* CdZn2Se3(11-20) surface (space group P3m1, trigonal), 6.1 Å film: DFT-PBEsol surface energy γ 0.38 J m⁻²